Simulation summary

A 2D form of CaCdCl4 was studied in hybrid DFT (HSE06), where its ionization potential equals 9.0 eV. A sheet of Pb2SSe (+1% uniaxial strain along a shortest lattice vector) was studied in DFT-LDA (remark: doubtful), where its ionization potential equals 4.6 eV. Within HSE06@PBE, a sheet of InGaSSe (+0.5% biaxial strain in its plane) is found to have an ionization potential of 6.5 eV. A 2D form of BiSbSe3 was studied in DFT (r2SCAN), where its ionization potential equals 5.8 eV. A 2D form of Bi4Sb2Te9 (+0.5% biaxial strain in its plane) was studied in DFT (PBEsol), where its ionization potential equals 5.2 eV. Within rVV10, a 2D form of GeSb2Se2Te2 (+1.5% uniaxial strain along a shortest lattice vector) (remark: doubtful) is found to have an ionization potential of 6.0 eV. Within RPBE+D3+SOC, a sheet of GaS is found to have an ionization potential of 6.2 eV. A sheet of WMoSe3Te (+1.5% uniaxial strain along a shortest lattice vector, other dimensions held) was studied in DFT (PBEsol) (remark: doubtful), where its ionization potential equals 5.4 eV. A 2D form of PbSnO2 (+3.2% biaxial strain in its plane) was studied in WC, where its ionization potential equals 4.3 eV. A 2D form of ordered SnS1.5Se0.5 was studied in rSCAN (remark: doubtful), where its ionization potential equals 6.6 eV. A sheet of SnSSe was studied in DFT-LDA, where its ionization potential equals 6.3 eV. Within DFT (PBE), a 2D form of ZrSe2 (zirconium diselenide) is found to have an ionization potential of 5.6 eV.